DFT results

With DFT-LDA, we obtain for gallium incorporated on the molybdenum sublattice in majindeite (Mg2Mo3O8) (on 1 of 6 sublattice sites) (remark: doubtful: a label or description may not fit the structure that was computed) a calculated ε(lowest unoccupied) − ε(highest occupied) of 0.000 eV.